Computed values

Task: estimate the r2SCAN result for Ti2V4O13 in C2/m (remark: the magnetic order is undecided).
Answer: site magnetic moment (max.) 0.57 Bohr magnetons, magnetization 0.10 T and ferromagnetic stabilization energy relative to the lowest competing magnetic order 0.0 meV per magnetic atom

Q: What does r2SCAN+rVV10 give for Na2Ti3Te2 in I4/mmm?
A: The site magnetic moment (max.) is 0.74 Bohr magnetons, the magnetization is 0.00 T, the modulus of the electron spin polarization P(EF) is 0.00 % and the ferromagnetic stabilization energy relative to the lowest competing magnetic order is -9 meV per magnetic atom.

Task: estimate the r2SCAN+U result for Fe16Ge7HgO32 in No. 8 (remark: the magnetic order is undecided).
Answer: site magnetic moment (max.) 3.86 Bohr magnetons, magnetization 0.00 T and ferromagnetic stabilization energy relative to the lowest competing magnetic order -11 meV per magnetic atom

Task: estimate the r2SCAN+U result for MnO7V2 in No. 148.
Answer: site magnetic moment (max.) 2.55 Bohr magnetons, magnetization 0.00 T and ferromagnetic stabilization energy relative to the lowest competing magnetic order -1 meV per magnetic atom

Q: What does r2SCAN give for CoNi2Cu4 in R-3m (remark: the magnetic order is undecided)?
A: The site magnetic moment (max.) is 2.02 Bohr magnetons, the magnetization is 0.50 T, the modulus of the electron spin polarization P(EF) is 54 % and the ferromagnetic stabilization energy relative to the lowest competing magnetic order is 1 meV per magnetic atom.

Q: What does r2SCAN give for GdI4Na in No. 10?
A: The site magnetic moment (max.) is 7.00 Bohr magnetons, the magnetization is 0.00 T and the ferromagnetic stabilization energy relative to the lowest competing magnetic order is -1 meV per magnetic atom.

Task: estimate the r2SCAN result for As3Au3CaNa2 in No. 167.
Answer: site magnetic moment (max.) 0.05 Bohr magnetons, magnetization 0.02 T and modulus of the electron spin polarization P(EF) 36 %

Q: What does r2SCAN give for VSi2 (vanadium disilicide) in No. 63?
A: The site magnetic moment (max.) is 0.73 Bohr magnetons, the magnetization is 0.00 T, the modulus of the electron spin polarization P(EF) is 0.00 % and the ferromagnetic stabilization energy relative to the lowest competing magnetic order is -19 meV per magnetic atom.

Q: What does r2SCAN+rVV10 give for KMoPb4Sn10Te16 in No. 123 (remark: the magnetic order is undecided)?
A: The site magnetic moment (max.) is 2.29 Bohr magnetons, the magnetization is 0.03 T and the modulus of the electron spin polarization P(EF) is 100 %.

Task: estimate the r2SCAN result for Ce6CsO12 in No. 164 (remark: the magnetic order is undecided).
Answer: site magnetic moment (max.) 0.39 Bohr magnetons, magnetization 0.04 T, modulus of the electron spin polarization P(EF) 96 % and ferromagnetic stabilization energy relative to the lowest competing magnetic order 0.0 meV per magnetic atom

Q: What does r2SCAN give for C3Sn2Ta2V2 in No. 12?
A: The site magnetic moment (max.) is 0.50 Bohr magnetons, the magnetization is 0.00 T, the modulus of the electron spin polarization P(EF) is 0.00 % and the ferromagnetic stabilization energy relative to the lowest competing magnetic order is -14.5 meV per magnetic atom.

Q: What does r2SCAN give for EuSSi62 in No. 160 (remark: the magnetic order is undecided)?
A: The site magnetic moment (max.) is 6.60 Bohr magnetons, the magnetization is 0.00 T, the modulus of the electron spin polarization P(EF) is 0.00 % and the ferromagnetic stabilization energy relative to the lowest competing magnetic order is -1 meV per magnetic atom.